Calculated properties

| Compound | Space group | System | Theory | Calculated min. direct gap [eV] |
|---|---|---|---|---|
| BiLi2NaI6 | R3, No. 146 | - | LDA | 2.592 |
| Ga2TeS | P6_3mc, No. 186 | (0001) in-plane biaxial strain of +1.6% | DSH | 1.779 |
| Mg3ZnS3Se | R3m, No. 160 | - | revM06 | 4.880 |
| AlBP2 | P-4m2 | -0.5% uniaxial strain along [110] | PBEsol+D3 | 0.713 |